Computed values

With r2SCAN meta-GGA, we obtain for B10La2Rh (#55) a mean imaginary part of the interband dielectric function from 800 to 2500 nm of 13. Calculations on Cd2MgO3 (#36) with r2SCAN meta-GGA yield a CBM effective mass of 0.25 m₀.